Computed values

1. Ga2Te5 (space group Cmc2_1, #36), nanosheet, number of layers: 1: DFT-LDA electron effective mass 0.22 m_e
2. Ta5Ru6Ni(0 0 1) (space group Immm, #71), 6.4 Å thin film: DFT (PBEsol) work function 4.87 eV
3. MgScNi4 (space group F-43m, #216): DFT-LDA density of states within about 0.4 eV of the Fermi level 0.830 states/eV per atom
4. BeZnS2 (space group Pmc2_1, #26): DFT (PBEsol) transverse speed of sound in a polycrystal 3.652 km/s, elastic Debye temperature 475.0 K
5. FeCo4Ni2Pd (space group Pm, #6): DFT (PBEsol) density of states within about 0.4 eV of the Fermi level 1.081 states/eV per atom, spin polarisation near the Fermi level -62.27 %, largest spin moment on one atom 2.594 μB, energy of mixing from FeCo4Pd3 and FeCo4Ni3 in the Pm structure 11.00 meV/atom
6. WIrCo2 (space group Cmcm), (010) surface, 8.9 Å film: optB88-vdW magnetic moment 0.28 μB/atom
7. Cd5SeTe4 (space group Imm2, #44): PBEsol+D3 (remark: doubtful: it includes the strain energy of another functional's geometry) formation energy -0.29 eV/atom
8. Zr4AuGa (space group P4/mcc, #124), neutral Au self-interstitial, 24-atom simulation cell: HISS density of states within about 0.4 eV of the Fermi level 0.743 states/eV per atom
9. MgCdSeTe(0 1 0) (space group Cc, #9), 8.8 Å thin film: r2SCAN+D3(BJ)-ATM surface energy 0.44 J/m2
10. BaIrGa6 (space group P4/mmm, #123), La at the Ba position, 1-in-4 replacement: DFT-LDA substitution energy -0.63 eV
11. Mg4La2PtAg (space group Amm2, #38), neutral Mg monovacancy (next to 2 Ag, 5 La, 4 Mg and 1 Pt), vs. pure elements, 32 atoms/cell: hybrid DFT (HSE06) (remark: doubtful: it includes the strain energy of another functional's geometry) formation energy 1.53 eV
12. Mg4Pd2Ag3(10-10) (space group P-3m1, #164), 15.6 Å thin film: DFT (PBEsol) density of states within about 0.2 eV of the Fermi level 0.377 states/eV per atom
13. LiO(0 0 1) (space group Pnma, #62), 6.2 Å thin film: hybrid DFT (HSE06) surface energy 0.90 J/m2
14. TaZn3(0001) (space group P6_3/mmc, #194), 11.1 Å thin film: DFT (r2SCAN) work function 4.26 eV
15. rhombohedral perovskite BiAlO3, Y at the Bi position, 25% Y substitution: HISS calculated widest gap near the Fermi level 5.050 eV, calculated gap between filled and empty levels 5.050 eV
16. MnSi2 (space group I4/mmm), (001) surface, 11.0 Å film: HISS calculated band gap 0.00 eV
17. CaMoSiO5 (space group C2/c, #15), neutral O monovacancy (site 2 of 3), 32-atom simulation cell: HSE03 (remark: doubtful) calculated widest gap near the Fermi level 0.770 eV
18. Cd4Hg2SeTe5 (space group P3m1), As substituting for Te (site 5 of 5), 1 in 15: r2SCAN+D4 calculated widest gap near the Fermi level 0.202 eV, calculated gap between filled and empty levels 0.000 eV
19. Y6Rh5Ga (space group C2/m, #12), neutral Y monovacancy (next to 2 Ga, 6 Rh and 6 Y), 24-atom simulation cell: DFT (PBEsol) density of states within about 0.4 eV of the Fermi level 0.608 states/eV per atom
20. Sb4S3Se3 (space group Pmc21), sheet, 1 layer: GLLB-SC electron effective mass 0.24 m_e
21. CrIr5 (space group Cmmm, #65): DFT (r2SCAN) (remark: doubtful: it includes the strain energy of another functional's geometry) formation energy -0.14 eV/atom
22. SrPbSe2(1 1 0) (space group P4/mmm, #123), 18.4 Å thin film: BLYP ionization potential 3.88 eV
23. Pd2Te3 (space group R-3m, #166), neutral Pd monovacancy, 35-atom supercell, Te-rich conditions: r2SCAN+SOC (remark: doubtful: it includes the strain energy of another functional's geometry) formation energy 0.03 eV
24. MgBi2 (space group C2/m): DFT-LDA formation energy -0.06 eV/atom